CaS4Ta2 (space group Pnnm, no. 58); r2SCAN; formation energy per atom: -1.57 eV atom⁻¹
AsCs3Te3 (space group P2_13, no. 198); r²SCAN+rVV10; formation energy per atom: -0.91 eV atom⁻¹
CaAgI3 (space group C2/m); r2SCAN; formation energy per atom: -1.22 eV atom⁻¹
LiNbO3-type ZnGeO3 (space group R3c); HSE06; formation energy per atom: -1.57 eV atom⁻¹
CBTSe (space group Ama2, no. 40); r²SCAN+rVV10; formation energy per atom: -0.87 eV atom⁻¹
Hg2PoSe (space group I-42d, no. 122); r²SCAN+rVV10; formation energy per atom: -0.12 eV atom⁻¹
As3GaO12TiTl2 (space group P2_13, no. 198); r2SCAN; formation energy per atom: -1.71 eV atom⁻¹
ordered Hg0.2Zn0.8Te (space group P2_1, no. 4); r²SCAN+rVV10; formation energy per atom: -0.45 eV atom⁻¹
H5LiNi4 (space group I4/m, no. 87); r2SCAN; formation energy per atom: -0.11 eV atom⁻¹
I2Mg4Te3 (space group I-4m2, no. 119); r²SCAN+rVV10; formation energy per atom: -1.06 eV atom⁻¹
Au7N3Pd2V6 (space group P-3m1, no. 164); r2SCAN; formation energy per atom: -0.54 eV atom⁻¹
Ni5Sb4Se (space group P6_3/mmc, no. 194); r2SCAN; formation energy per atom: -0.23 eV atom⁻¹
BaCu6O4 (space group P2_1/c, no. 14); r²SCANh; formation energy per atom: -0.94 eV atom⁻¹
N2SY3 (space group P-3m1, no. 164); r2SCAN; formation energy per atom: -2.06 eV atom⁻¹
Sc4Zr5 (space group R-3m, no. 166); r2SCAN; formation energy per atom: 0.02 eV atom⁻¹
Ca7Pd8Y (space group Pmm2, no. 25); r2SCAN; formation energy per atom: -0.72 eV atom⁻¹